We ran DFT-PBEsol on tetragonal SnCeMg (I4/mmm, #139) (+1% biaxial strain in the (100) plane) and found that its lowest optical phonon frequency at Γ (imaginary shown as negative) is 60.14 cm^-1.
We ran DFT (LDA) on hexagonal CuIn (P6_3/mmc, #194) (at 20 GPa) and found that its lowest optical phonon frequency at Γ (imaginary shown as negative) is 149.0 cm^-1.
We ran DFT-PBEsol on tetragonal AlB4N5 (I-4m2, #119) (-2.25% biaxial strain in the (001) plane) and found that its lowest optical phonon frequency at Γ (imaginary shown as negative) is 234.3 cm^-1, its average high-frequency dielectric constant is 4.788, its n∞ (orientational average) is 2.188 and its birefringence (ne − no) is 0.042.
We ran DFT-PBEsol on trigonal diyttrium triselenide (P-3m1, #164) and found that its lowest optical phonon frequency at Γ (imaginary shown as negative) is 76.81 cm^-1.
We ran PET-OMat-S (machine-learned potential) on hexagonal dipotassium ditelluride (P6_3/mmc, #194) and found that its lowest optical phonon frequency at Γ (imaginary shown as negative) is 28.94 cm^-1.
We ran hybrid DFT (HSE06) on tetragonal Sn2Ni2PbO7 (I4/mmm, #139) (on the lattice of BaNi2Sn2O7) and found that its lowest optical phonon frequency at Γ (imaginary shown as negative) is -76.67 cm^-1.
When monoclinic Si2GeSn (Cm, #8) is calculated with BEEF-vdW, the lowest optical phonon frequency at Γ (imaginary shown as negative) is 30.65 cm^-1.
We ran HISS on rhombohedral BiNa2KBr6 (R3, #146) (+1.6% biaxial strain in the (0001) plane, other dimensions held) and found that its lowest optical phonon frequency at Γ (imaginary shown as negative) is 42.65 cm^-1.
We ran DFT (r2SCAN) on trigonal SnScIO6 (P312, #149) and found that its lowest optical phonon frequency at Γ (imaginary shown as negative) is 47.59 cm^-1.
When orthorhombic Cd6SeTe5 (Pmm2, #25) is calculated with DFT-PBEsol, the lowest optical phonon frequency at Γ (imaginary shown as negative) is 25.73 cm^-1, the orientation-averaged phonon thermal conductivity at 300 K is 4.252 W m-1 K-1 and the mean κ_lat of the monoisotopic crystal at T = 300 K is 4.302 W m-1 K-1.
When monoclinic Cu2CaSiSe2Te2 (C2, #5) is calculated with PET-MAD-S 1.6 (machine-learned potential), the lowest optical phonon frequency at Γ (imaginary shown as negative) is 41.02 cm^-1.
When cubic ZrAg3NaSe4 (P-43m, #215) (+2% biaxial strain in the (111) plane) is calculated with DFT (r2SCAN), the lowest optical phonon frequency at Γ (imaginary shown as negative) is 34.94 cm^-1, the average high-frequency dielectric constant is 5.185 and the n∞ (orientational average) is 2.277.
When orthorhombic PdNO2Br6 (Cmmm, #65) (at 1.5 GPa) is calculated with HSE06+D3(BJ), the lowest optical phonon frequency at Γ (imaginary shown as negative) is -70.87 cm^-1.
When LaYCo (Immm) (at 6 GPa) is calculated with PET-OMat-S (machine-learned potential), the lowest optical phonon frequency at Γ (imaginary shown as negative) is 22.65 cm^-1.
When MnRu2As (Fm-3m) is calculated with SevenNet-0 (machine-learned potential), the lowest optical phonon frequency at Γ (imaginary shown as negative) is -63.07 cm^-1.
When monoclinic H4SnP2F2 (C2/m, #12) (-1% biaxial strain in the (001) plane) is calculated with r2SCAN+D3(BJ), the lowest optical phonon frequency at Γ (imaginary shown as negative) is 63.66 cm^-1.
We ran DFT (r2SCAN) on rhombohedral Sn2GePb2 (R-3m, #166) and found that its lowest optical phonon frequency at Γ (imaginary shown as negative) is 15.56 cm^-1.
When monoclinic Ge5Si3 (Pm, #6) is calculated with MACE-MPA-0 (machine-learned potential), the lowest optical phonon frequency at Γ (imaginary shown as negative) is 77.69 cm^-1.
We ran rVV10 on hexagonal germanous oxide (P6_3mc, #186) and found that its lowest optical phonon frequency at Γ (imaginary shown as negative) is 29.03 cm^-1.
We ran PET-OMat-S (machine-learned potential) on tetragonal MnCs2I5Br (I4mm, #107) and found that its lowest optical phonon frequency at Γ (imaginary shown as negative) is 18.18 cm^-1.
When orthorhombic Ni4Ca2B4ON (Cmmm, #65) is calculated with PET-OMat-S (machine-learned potential), the lowest optical phonon frequency at Γ (imaginary shown as negative) is 157.5 cm^-1.
We ran DFT-PBEsol on HgSc2Se2Te2 (C2) (+1.5% biaxial strain in the (001) plane) and found that its lowest optical phonon frequency at Γ (imaginary shown as negative) is 22.17 cm^-1, its average high-frequency dielectric constant is 8.582 and its n∞ (orientational average) is 2.929.
We ran MACE-MPA-0 (machine-learned potential) on monoclinic Zn3CdSe3Te (Cm, #8) (+1.5% uniaxial strain along [001]) and found that its lowest optical phonon frequency at Γ (imaginary shown as negative) is 30.62 cm^-1.
When Cd5OTe4 (I-4m2) is calculated with SevenNet-l3i5 (machine-learned potential), the lowest optical phonon frequency at Γ (imaginary shown as negative) is 27.46 cm^-1.